crystal	space group	system	method	remark	result
indium gallium zinc oxide (InGaZnO4)	P2/m	substitutional P on the O site, Ga and Zn ordered in rows, charge 0, spin 1/2, on the O site with 2 Ga and 2 Zn at a mean 2.03 Å, about Cs symmetry, nucleus: Zn with 4 O at 1.92 to 2.04 Å and 1 P at 2.42 Å, 2.42 Å from the atom with the most spin	HSE06	this charge is never the stable one; the isotropic part lacks core polarization	principal ⁶⁷Zn hyperfine value (smallest in size) 11.0 MHz; principal ⁶⁷Zn hyperfine value (middle in size) 11.7 MHz; principal ⁶⁷Zn hyperfine value (largest in size) 34.2 MHz
clean Mo(110)	-	surface Mo atom (bonded to 2 H and 10 Mo, and to Se of the adsorbate; 0.1 Å above the adsorbate-free surface's top heavy atom) beside reacted H2Se (split into Se (on Mo) and 2 × H (on Mo)), adsorbed at a surface density of 0.89 × 10¹⁴ per cm²	r2SCAN ΔSCF on r2SCAN+rVV10 geometries	its lab check passed, but had no case like this; other products may be lower	core-level Mo 3d5/2 binding energy (from the Fermi level, calibrated to one measured line) 227.98 eV; core-level Mo 3d5/2 binding-energy shift (relative to the substrate's own line) 0.08 eV; initial-state part of the Mo 3d5/2 shift (relative to the substrate's own line) 0.25 eV; final-state (screening) part of the Mo 3d5/2 shift (relative to the substrate's own line) -0.17 eV